Simulation summary

We ran DD-PBE0 on HSE06 geometries on a pair made of indium substituting for hafnium and the lithium interstitial in m-HfO₂ (charge -1, spin 1/2, about C1 symmetry, nucleus: Hf with 7 O at 2.07 to 2.24 Å and 1 Li at 2.53 Å, with the most spin) (remark: hardly checked against measurements for such a metal; this charge is never the stable one; the orbital term is left out, and may be large; the isotropic part lacks core polarization) and found that its A_iso(¹⁷⁷Hf) is -25.4 MHz and its dipolar ¹⁷⁷Hf hyperfine coupling constant T (A∥ = a_iso + 2T) is 7.93 MHz.